| Compound | Symmetry | Case | Method | Remark | Result |
|---|---|---|---|---|---|
| Ga-doped polar orthorhombic Hf0.25Zr0.75O2 (Pca2₁) with Ga on 6.25% of cation sites and charge-compensating vacancies on 1.56% of O sites | - | unstressed, one Zr23Hf7Ga2O63 special quasi-random structure, single-domain, long axis labelled 1, positive 3 along the polarization relative to the fluorite parent phase | DFT-LDA | not checked against measurements | stiffness matrix element C11 353 GPa; stiffness matrix element C22 395 GPa; stiffness matrix element C33 396 GPa; stiffness matrix element C23 139 GPa; stiffness matrix element C13 119 GPa; stiffness matrix element C12 150 GPa |
| 4H-silicon carbide | P63mc | B_Si-C_Si associate, 4H polytype, charge 0, spin 1/2, on the quasi-cubic site of Si and the quasi-cubic site of Si, about C1 symmetry, nucleus: C with 1 C at 1.57 Å and 2 Si at 1.90 to 1.92 Å, with the most spin | PBEsol on HSE06 geometries | - | carbon-13 contact hyperfine coupling 66.4 MHz; dipolar ¹³C hyperfine coupling constant T (A∥ = a_iso + 2T) 51.8 MHz; net unpaired spin inside the atomic Voronoi polyhedron 0.567 electrons |
| In-Ga-O in the amorphous phase (In:Ga at. ratio 1:5) | - | In atom (neighbours O at 2.07, 2.15, 2.17 and 2.28 Å; H at 1.80 Å; nearest metal Ga at 2.95 Å; 1.8 Å from the defect) at an O vacancy holding one H (charge 0; as H on metal; the missing O was bonded to 1 In and 2 Ga; nearest metals Ga at 1.7 Å, In at 1.9 Å, Ga at 2.3 Å, Ga at 3.3 Å and In at 3.4 Å) | LAK on r2SCAN geometries | not checked against measurements; a learned potential made the glass; the isotropic part lacks core polarization; this form is never the stable one in HSE06 | isotropic part of the ¹¹⁵In hyperfine tensor -384 MHz; ¹¹⁵In HFCC (smallest-magnitude principal component) -310 MHz; ¹¹⁵In HFCC (intermediate-magnitude principal component) -418 MHz; ¹¹⁵In hyperfine coupling tensor principal component (largest in magnitude) -423 MHz |
| cubic cadmium telluride | - | F_Te-V_Cd associate, charge -1, Cs symmetry, atom: the defect's F, with 2 Cd as neighbours | r2SCAN meta-GGA | - | largest eigenvalue of the on-site force-constant matrix (all other atoms held fixed) 7.88 eV/Å²; self-force constant along the middle principal axis with the rest of the lattice frozen 1.88 eV/Å²; smallest eigenvalue of the on-site force-constant matrix with all other atoms held fixed 0.95 eV/Å² |
| an O vacancy with added H near the interface of monoclinic HfO2(001) on amorphous SiO2 | - | 0.8 Å into the monoclinic HfO2 from interface 2 | HSE06 hybrid DFT | one site in one model; the defect moves or rebonds away from this site; the passivant doesn't stay bonded at the defect; includes a wider rearrangement of the stack; its depth differs with its charge; not checked against measurements | binding energy (positive if bound) relative to interstitial H 4.7 Å into the monoclinic HfO2 (Fermi level at the VBM of monoclinic HfO2) 0.30 eV; binding energy (positive if bound) relative to interstitial H 4.7 Å into the monoclinic HfO2 (Fermi level at mid-gap of monoclinic HfO2) 0.30 eV |
| O vacancy near the Al2O3/In-terminated InP(001) interface | - | 3.5 Å into the amorphous Al2O3 from interface 1, the upper cation-terminated (001) face of InP against Al2O3, at a site bonded to 3 Al | HSE06 hybrid DFT | one site in one model; shallow levels aren't counted; includes a wider rearrangement of the stack; a lower structure may be missing | q (E_VBM ≤ EF ≤ E_CBM, InP) 2 e |
| rock salt AlN with P on 2.08% of the anion sites | - | Al48PN47 supercell, cell shape and volume relaxed to zero stress | HSE06 on r2SCAN+rVV10 geometries | not checked against measurements | valence-band-edge shift from the wurtzite phase, referenced to the anions 0.43 eV; CBM relative to wurtzite CBM (aligned at the anions) 0.80 eV |
| 2H-MoS2 (P63/mmc) with Si on 2.08% of the S sites (7.7×10²⁰ cm⁻³) | - | bulk layered crystal, periodic array of neutral dopants, at the undoped r2SCAN+rVV10 lattice, no spin-orbit coupling | HSE06 on r2SCAN+rVV10 geometries | not checked against measurements; the valence band edge is ill-defined | doping shift ΔEv of the lowest-energy component of the split VB edge -0.171 eV; weight of the lowest split VBM level in the spectral function 66 %; doping shift ΔEv of the second-lowest-energy component of the split VB edge 0.671 eV; spectral weight of the second-lowest sublevel of the split valence band edge 31 % |
| alpha-alumina | R-3c | Ag_i, charge 0, spin 1/2, about C3 symmetry, nucleus: Ag with 2 Al at 2.17 to 2.41 Å and 6 O at 2.22 to 2.27 Å, part of the defect, 2.17 Å from the atom with the most spin | r2SCAN on HSE06 geometries | this charge is never the stable one | net unpaired spin inside the atomic Voronoi polyhedron 0.178 electrons |
| cyclo[CCHCHCHCHCH] adsorbed on Si-terminated Mo3Si(110) precovered with 17.7 Si per nm² | - | 1.35 nm² cell | rev-vdW-DF2 | the surface itself rearranges; the search may have missed a lower arrangement of the layer | d(C_ads–Si_surf), shortest 1.87 Å; longest intra-adsorbate C-C bond length 1.41 Å |
| wurtzite-structure GaN containing 16.7 at.% zinc and 16.7 at.% zirconium relative to total cations | - | (0001) film, εxx = εyy = +2%, single SQS cell (Ga32Zn8Zr8N48), lowest unconstrained switching pathway found, 48 f.u. switched | DFT-LDA | not checked against measurements | polarization reversal barrier 80.4 meV per formula unit |
| In-Ga-O in the amorphous phase (In:Ga at. ratio 2:1) | - | O atom (bonded to 3 In; 2.77 Å from the defect) at an O vacancy with one H 4.3 Å away (charge -1; as H on metal; the missing O was bonded to 2 In and 1 Ga; the metals nearest to the vacant site are In at 1.8 Å, In at 2.0 Å, In at 2.2 Å, In at 2.3 Å and In at 3.8 Å) | r2SCAN meta-GGA | not checked against measurements; a learned potential made the glass; it may ionize in a larger cell; metals trap two of the electrons, and in HSE06 such forms are almost never as stable as charge +1; without the cell's charged background, about 0.2 eV higher per unit of positive charge; with the core hole its sign may differ | ΔEB(O 1s, initial state) with respect to the pristine-film O average -0.49 eV; O 1s binding energy shift without final-state effects, relative to the same atom in the absence of the defect -0.10 eV |
| SiGe (space group F-43m) doped with V to 1.5×10²¹ cm⁻³ (6.25% substitution of Ge) | - | chemically ordered alloy, periodic neutral impurities, r2SCAN lattice of the undoped host, spin-orbit coupling neglected | LAK on r2SCAN geometries | not checked against measurements | energy of the VBM above the Fermi level for the undoped host at the same hole concentration, assuming rigid bands 0.442 eV; density of states at the Fermi energy for a rigid-band model of the pristine host with equal hole density 5.6e+21 per eV per cm³ |
| Pr-doped polar orthorhombic ZrO2 (Pca2₁) with Pr on 6.25% of cation sites and charge-compensating vacancies on 1.56% of O sites | - | fully relaxed, one Zr30Pr2O63 SQS, uniform shift-across (SA) switching path through Pbcm, O passing through the cation planes | r2SCAN+rVV10 | 4f levels left out | VTS per cation 33.76 Å³; calculated Eg (at the transition state) 3.75 eV |
| HCOO adsorbed on Ir(111) precovered with 2.9 PF3 per nm² | - | 1.03 nm² cell | rev-vdW-DF2 | - | Bader charge on the adsorbate (net) -0.48 e; work-function difference between the surface with and without the adsorbate -0.30 eV; ω_max of the adsorbate (harmonic) 2971 1/cm |
| slab model of the orthorhombic Pca21 Hf0.5Zr0.5O2 (010) surface (free-standing, 8 cation layers) | - | polar axis along c, alternating Hf and Zr planes, 2 H2O adsorbed per 27 Å² surface cell on each side | LDA on r2SCAN+rVV10 geometries | the same calculation in r2SCAN+rVV10 missed its lab check | surface energy γ (mean of both faces, relative to the crystal and free H2O at 0 K) -0.48 J m-2; [E(slab + n H2O) − E(bare slab) − n E(H2O)]/n -2.071 eV |
| HfF4(-111) | - | reaction HfCl3* + F* + HCl(g) → HfCl4* + HF(g) at a top Hf atom (originally bonded to 6 F), 1.78 nm² cell | RPBE//r2SCAN+rVV10 | not checked against measurements; a state may be metastable | reaction energy of the ligand uptake step 0.94 eV |
| amorphous oxide with a metal composition of In:Ga:Zn = 2:3:1 | - | O atom (bonded to 3 Ga; 2.45 Å from the defect) at an O vacancy (charge 0; the missing O was bonded to 2 Ga and 1 Zn; nearest metals Ga at 0.9 Å, Ga at 2.0 Å, Zn at 2.2 Å, Zn at 2.9 Å and Ga at 3.2 Å) | r2SCAN meta-GGA | such values missed their lab check; a learned potential made the glass; includes a lasting rearrangement of the glass | C_Q (e²qQ/h) of ¹⁷O 5.35 MHz; electric field gradient asymmetry parameter 0.52 |
| adsorbed Si(CH3)3(OC(CH3)(CHC(CH3)(O))) on platinum (111) | - | - | rev-vdW-DF2 | this method missed its lab check | surface binding energy of the adsorbate, Eb (negative if bound) -1.81 eV; formation energy relative to CH4(g), H2O(g), SiH4(g) and H2(g) 3.89 eV |
| hydroxylated anatase TiO2(001), with 4.7 terminal OH per nm² | - | surface O atom (bonded to Ti, and to Ti of the adsorbate; 0.4 Å above the adsorbate-free surface's top heavy atom) beside the adsorbed product of the step O-TiBr3* + H2O → O-TiBr2(OH)* + HBr (earlier: TiBr4 binds at O-H and loses Br as HBr), coverage 0.78 per nm² | HSE06 ΔSCF on r2SCAN+rVV10 geometries | its lab check passed, but had no case like this; the real surface's full reconstruction is left out; the product may have lower forms | O 1s core-level binding energy (CLBE, from the surface's pre-adsorption vacuum level, aligned to one measured peak) 535.65 eV; O 1s relative binding energy (substrate line set to zero) -0.11 eV |
| Ga substituting for Si near the SiO2/GaN interfaces on both polar faces | - | 2.5 Å into the amorphous SiO2 from interface 1, the Ga face, (0001), of GaN against SiO2, at a site bonded to 4 O, Fermi level at the VBM of GaN, against α-Ga and Si | HSE06 hybrid DFT | one site in one model; a hybrid's energy for a metal is a doubtful reference; not checked against measurements | E^f (q = -1) 6.52 eV |
| α-cristobalite SiO2(101) with 4.9 single silanols per nm² | - | reaction O-BCl2* + H2O2 → O-BCl(OOH)* + HCl (co-reactant's ligand exchange; following O-H* + BCl3 → O-BCl2* + HCl; the grafted B is bonded to one O of the surface), 1.63 nm² cell | r2SCAN+rVV10 | not checked against measurements | E(pre-reaction complex) − E(surface) − E(gas-phase reactant) -0.89 eV; reaction energy from separated reactants to separated products -0.46 eV; E_rxn at the preferred site among those considered (non-interacting reactants to non-interacting products) -0.74 eV; reaction energy from isolated reactants to adsorbed products (before desorption) -0.98 eV; energy required to desorb the gaseous product 0.52 eV |
| In-Zn-O in the amorphous phase (In:Zn at. ratio 1:2) | - | O atom (bonded to 2 In and 2 Zn at 1.99 to 2.51 Å), melt-quench model no. 3, without defects | r2SCAN with semicore states | such values missed their lab check; a learned potential made the glass | C_Q (e²qQ/h) of ¹⁷O 3.34 MHz |
| Ru2Al3 | I4/mmm | La_Ru | r2SCAN meta-GGA | not checked against measurements | defect formation energy of dissolved La, chemical potentials fixed by bulk La and bulk Ru 4.71 eV |
| GaSe, 4 layers, AbbA CaaC AccA CbbC stacking order | - | stacking written from the bottom layer up, anion sites capitalized | r2SCAN+rVV10 | - | Δz between the facing atomic planes of layers 1 and 2 (bottom layer = 1) 3.310 Å; Δz between the facing atomic planes of layers 2 and 3 (bottom layer = 1) 3.329 Å; Δz between the facing atomic planes of layers 3 and 4 (bottom layer = 1) 3.310 Å |
| single Pt adatom on 3% biaxially tensile-strained Cu(110) | - | - | transition-state theory on PBEsol with r2SCAN+rVV10's prefactor | not checked against measurements; the adatom is metastable, as it's lower once it enters or rearranges the surface; the prefactor is assumed, and may be tenfold off | per-path rate constant for adatom exchange with a surface atom at 25 °C 480000 s⁻¹; per-path rate constant for adatom exchange with a surface atom at 100 °C 1e+07 s⁻¹; per-path rate constant for adatom exchange with a surface atom at 250 °C 3.2e+08 s⁻¹; per-path rate constant for adatom exchange with a surface atom at 400 °C 2.2e+09 s⁻¹ |
| amorphous HfO2 with 6.7 OH per nm² | - | recoil ejection of Hf from the surface, kick along the outward normal to the Hf atom, which has 7 Hf-O bonds to the surface and lies 4.27 Å below the highest atom, 1.19 nm² cell at 0 K, one trajectory after a recoil of 27.55 eV, the departing fragment being the kicked atoms with any ligands that hung on them, less any that have broken away | r2SCAN molecular dynamics | a learned potential made the glass | rise of the leaving fragment at t = 10.3 fs 0.55 Å; rise of the leaving fragment at t = 19.3 fs 1.02 Å; rise of the leaving fragment at t = 29.8 fs 1.53 Å; rise of the leaving fragment at t = 40.3 fs 2.01 Å; rise of the leaving fragment at t = 52.3 fs 2.52 Å; rise of the leaving fragment at t = 65.8 fs 3.06 Å |
| SiCl3OCH(CH2N(CH3)2)(CH3) adsorbed on Ni/Si-terminated NiSi(010) (axes b < a < c) | - | - | optB88-vdW//rev-vdW-DF2 | the same calculation in rev-vdW-DF2 missed its lab check on binding energies; the surface itself rearranges | harmonic ΔG_ads at 200 °C, 10 Pa 0.03 eV; harmonic ΔG_ads at 300 °C, 10 Pa 0.33 eV; harmonic ΔG_ads at 400 °C, 10 Pa 0.63 eV |
| diffusion of the pair of substitutional Cl and a vacancy on Rh sites along the Σ3 (112)[1-10] symmetric tilt grain boundary in CsCl-type RhAl | - | - | DFT (PBEsol) | not checked against measurements | defect segregation energy with respect to bulk RhAl (negative = bound) -1.59 eV |
| amorphous MgSiO3 | - | reaction Mg-O + NH3 → Mg-NH2 + H-O of one molecule with one Mg-O bond, at one 1.91 Å bond picked for a low transition state, with the attacked Mg bonded to 5 O, and the leaving O to 1 Si and 2 Mg at angles of 88° and 170° to the bond | r2SCAN+rVV10 | not checked against measurements; a learned potential made the glass; other bonds change too; the search is unsure in glasses with a metal | initial-state energy (molecule next to the bond) referenced to the free gas and the bare glass -1.22 eV |
| heterobilayer with GaSe on top of polar CuBiP2Se6 | - | polar layer strained to fit √3×√3 on 1×1 cells rotated by 30°, upon reversing its dipole from pointing away from GaSe to pointing toward it | optB86b-vdW | not checked against measurements | change in electrostatic potential discontinuity (vacuum above the slab minus vacuum below it) 0.584 V; change in the interlayer electrostatic potential offset (mean over GaSe atoms minus mean over polar-layer atoms) 0.277 V |
| AlN(0001) with a mixed 3:1 OH:H2O termination covering all outermost Al atoms | - | etch step *Al + *OH + HCl(g) + H2O(g) → *Al-Cl + H2O(g) + H2O(g) (HCl turning OH into H2O, with H2O as the proton's relay), cell area 1.00 nm² | r2SCAN+rVV10 | other bonds change too; the polar slab has an unscreened field; the product has a lower form; the surface is metastable, as it has a lower form | ZPE(separated products) − ZPE(separated reactants) 0.07 eV |